Computed values

formula; case; functional; remark; nuclear quadrupole coupling constant C_Q of ¹⁷O [MHz]
amorphous InGaZnO4 of low density (5.53 g/cm³); O atom (bonded to 3 In and 1 Zn at 1.92 to 2.33 Å), defect-free, quenched sample 8; LAK on r2SCAN geometries; "such values missed their lab check; a learned potential made the glass; the sign means little, as η is near 1"; -1.80